Simulation summary

cubic BN, S in an interstitial position, most stable configuration on the diffusion path by r2SCAN meta-GGA (remark: a rival form or path lies close; not checked against measurements) => charge-state +2 relaxation volume, Fermi level pinned to the valence band edge 20.3 Å^3, relaxation volume (charge state +2, electron reservoir at the CBM) 21.4 Å^3
baddeleyite-type HfO2, Sn dopant on a Hf site complexed with a Nb dopant on a Hf site, most stable geometry for each charge state by HSE06 hybrid DFT (remark: not checked against measurements) => charge-state +1 relaxation volume, Fermi level pinned to the valence band edge -2.9 Å^3, relaxation volume (charge state +1, electron reservoir at the CBM) -2.8 Å^3, change in formation energy per unit tensile biaxial strain in the (001) plane for charge state +1 with the Fermi level at the valence band maximum 152 meV/%, ∂E_form/∂ε for [100] uniaxial loading with free lateral relaxation, tensile strain positive, charge +1, Fermi energy at the VBM 64 meV/%
c-BAs, B monovacancy complexed with a C dopant on an As site, most stable geometry for each charge state by r2SCAN meta-GGA (remark: not checked against measurements) => relaxation volume in charge state 0 -12.4 Å^3, biaxial strain coefficient of the formation energy, (001) plane, tensile strain positive, charge state q = 0 168 meV/%, rate of change of the formation energy with uniaxial-stress tensile strain along [110], q = 0, lowest value over orientations 44 meV/%, maximum ∂E_form/∂ε over orientations, uniaxial tension along [110] with lateral relaxation, charge state 0 122 meV/%
α-quartz SiO2 in P3221, Sn on Si's site next to interstitial O, in its lowest form at each charge by r2SCAN meta-GGA (remark: not checked against measurements) => charge-state +2 relaxation volume, Fermi level pinned to the valence band edge 17.1 Å^3, relaxation volume (charge state +2, electron reservoir at the CBM) 46.9 Å^3
ordered Hf0.5Zr0.5O2 in Pc, monoclinic, Sr dopant on a Hf site complexed with a N dopant on an O site, alloy with ordered site occupancies, energetically preferred defect structure taken separately for each charge by r2SCAN meta-GGA (remark: not checked against measurements) => charge-state +2 relaxation volume, Fermi level pinned to the valence band edge 18.0 Å^3, relaxation volume (charge state +2, electron reservoir at the CBM) 22.1 Å^3
hexagonal La2O3 in P-3m1, trigonal, O self-interstitial complexed with a Ge dopant on a La site, most stable geometry for each charge state by r2SCAN meta-GGA (remark: the pair may not be bound; not checked against measurements) => charge-state +1 relaxation volume, Fermi level pinned to the valence band edge 0.2 Å^3, relaxation volume (charge state +1, electron reservoir at the CBM) 0.5 Å^3, change in formation energy per unit tensile biaxial strain in the (001) plane for charge state +1 with the Fermi level at the valence band maximum 227 meV/%, strain derivative of the defect formation energy for uniaxial stress along [100] (tensile strain positive), charge state +1, EF at the VBM, minimum over defect orientations -31 meV/%, upper limit over orientations of the formation energy vs. tensile strain slope, uniaxial stress along [100], charge +1, Fermi energy at the valence band edge 82 meV/%
α-Al2O3 in R-3c, rhombohedral, Si dopant on an Al site complexed with a La dopant on an Al site, most stable geometry for each charge state by r2SCAN meta-GGA (remark: not checked against measurements) => charge-state +1 relaxation volume, Fermi level pinned to the valence band edge 15.2 Å^3, relaxation volume (charge state +1, electron reservoir at the CBM) 23.1 Å^3, change in formation energy per unit tensile biaxial strain in the (001) plane for charge state +1 with the Fermi level at the valence band maximum -437 meV/%, ∂E_form/∂ε for [100] uniaxial loading with free lateral relaxation, tensile strain positive, charge +1, Fermi energy at the VBM -154 meV/%
zinc-blende GaSb in F-43m, vacancy of Ga next to a vacancy of Sb, in its lowest form at each charge by DD-r2SCAN (remark: not checked against measurements) => relaxation volume in charge state 0 0.1 Å^3, biaxial strain coefficient of the formation energy, (001) plane, tensile strain positive, charge state q = 0 0 meV/%, rate of change of the formation energy with uniaxial-stress tensile strain along [110], q = 0, lowest value over orientations -14 meV/%, maximum ∂E_form/∂ε over orientations, uniaxial tension along [110] with lateral relaxation, charge state 0 13 meV/%
zinc-blende AlAs in F-43m, interstitial Ti, in the lowest form on its migration path by r2SCAN meta-GGA (remark: not checked against measurements) => charge-state +1 relaxation volume, Fermi level pinned to the valence band edge 9.1 Å^3, relaxation volume (charge state +1, electron reservoir at the CBM) 6.0 Å^3
titanium silicide (Ti5Si3) in P6_3/mcm, hexagonal, interstitial Ar (Ar_i) diffusion, Ar at the maximum of the energy profile for [001] diffusion, neighboring 3 Ti by r2SCAN meta-GGA (remark: rough, from a coarse k-mesh) => defect relaxation volume 21.2 Å^3
4H-SiC, N dopant on a C site complexed with a C-on-Si antisite defect, most stable geometry for each charge state by HSE06 hybrid DFT (remark: not checked against measurements) => relaxation volume in charge state 0 -7.5 Å^3, biaxial strain coefficient of the formation energy, (001) plane, tensile strain positive, charge state q = 0 119 meV/%, rate of change of the formation energy with uniaxial-stress tensile strain along [100], q = 0, lowest value over orientations -12 meV/%, maximum ∂E_form/∂ε over orientations, uniaxial tension along [100] with lateral relaxation, charge state 0 165 meV/%
diamond cubic Si in Fd-3m, cubic, Cr in an interstitial position complexed with a substitutional Ga dopant, most stable geometry for each charge state by r2SCAN meta-GGA => charge-state +1 relaxation volume, Fermi level pinned to the valence band edge 9.7 Å^3, relaxation volume (charge state +1, electron reservoir at the CBM) 6.8 Å^3, lowest (most negative or least positive) strain derivative of the formation energy among defect orientations, (001) biaxial tension, charge state +1, Fermi level at the valence band maximum -92 meV/%, biaxial strain coefficient of the defect formation energy ((001) plane, tensile positive), highest value over all orientations, charge state +1, Fermi energy at the valence-band edge -38 meV/%, strain derivative of the defect formation energy for uniaxial stress along [110] (tensile strain positive), charge state +1, EF at the VBM, minimum over defect orientations -50 meV/%, upper limit over orientations of the formation energy vs. tensile strain slope, uniaxial stress along [110], charge +1, Fermi energy at the valence band edge -2 meV/%
CuAu-I ordered In0.5Ga0.5As, Be dopant on a Ga site, alloy with ordered site occupancies, energetically preferred defect structure taken separately for each charge by r2SCAN meta-GGA (remark: not checked against measurements) => charge-state -1 relaxation volume, Fermi level pinned to the valence band edge -14.1 Å^3, relaxation volume (charge state -1, electron reservoir at the CBM) -29.5 Å^3, change in formation energy per unit tensile biaxial strain in the (001) plane for charge state -1 with the Fermi level at the valence band maximum 92 meV/%, dE_f/dε under uniaxial stress ∥ [100] (tetragonal setting, tensile ε > 0, charge state -1, EF = E_VBM) 45 meV/%
sphalerite-type CdTe, F dopant on a Te site, most stable geometry for each charge state by DD-r2SCAN (remark: not checked against measurements) => charge-state -1 relaxation volume, Fermi level pinned to the valence band edge -36.5 Å^3, relaxation volume (charge state -1, electron reservoir at the CBM) -49.8 Å^3, lowest (most negative or least positive) strain derivative of the formation energy among defect orientations, (001) biaxial tension, charge state -1, Fermi level at the valence band maximum 30 meV/%, biaxial strain coefficient of the defect formation energy ((001) plane, tensile positive), highest value over all orientations, charge state -1, Fermi energy at the valence-band edge 129 meV/%, strain derivative of the defect formation energy for uniaxial stress along [110] (tensile strain positive), charge state -1, EF at the VBM, minimum over defect orientations 15 meV/%, upper limit over orientations of the formation energy vs. tensile strain slope, uniaxial stress along [110], charge -1, Fermi energy at the valence band edge 73 meV/%
β-Ga2O3, Sn dopant on a Ga site complexed with a Fe dopant on a Ga site, most stable geometry for each charge state by HSE06 hybrid DFT (remark: not checked against measurements) => charge-state +1 relaxation volume, Fermi level pinned to the valence band edge 8.0 Å^3, relaxation volume (charge state +1, electron reservoir at the CBM) 15.4 Å^3
zinc blende GaAs, Li in an interstitial position complexed with a Cu dopant on a Ga site, most stable geometry for each charge state by r2SCAN meta-GGA => charge-state -1 relaxation volume, Fermi level pinned to the valence band edge 1.0 Å^3, relaxation volume (charge state -1, electron reservoir at the CBM) -16.7 Å^3, change in formation energy per unit tensile biaxial strain in the (001) plane for charge state -1 with the Fermi level at the valence band maximum -5 meV/%, strain derivative of the defect formation energy for uniaxial stress along [110] (tensile strain positive), charge state -1, EF at the VBM, minimum over defect orientations -3 meV/%, upper limit over orientations of the formation energy vs. tensile strain slope, uniaxial stress along [110], charge -1, Fermi energy at the valence band edge -2 meV/%